Si3N4 on the polar faces of Al0.25Ga0.75N, interstitial H (charge +1; 1.8 Å into the amorphous Si3N4 from the interface at the metal face (0001) of Al0.25Ga0.75N; nearest its centre are H at 0.0 Å, N at 1.0 Å and H at 1.6 Å) in a stack by PBEsol on HSE06 geometries (remark: atoms' shifts narrowly missed their lab check; one small model of the interface; includes a wider rearrangement of the stack; a bond of the stack has broken) → initial-state N 1s XPS shift produced by the defect at a single atomic site 2.8 Å from its center 0.07 eV, initial-state N 1s XPS shift produced by the defect at a single atomic site 3.0 Å from its center 0.21 eV, initial-state Si 2p XPS shift produced by the defect at a single atomic site 3.1 Å from its center 0.21 eV, initial-state N 1s XPS shift produced by the defect at a single atomic site 3.2 Å from its center 0.22 eV, initial-state Si 2p XPS shift produced by the defect at a single atomic site 3.3 Å from its center 0.46 eV, initial-state N 1s XPS shift produced by the defect at a single atomic site 3.3 Å from its center 0.47 eV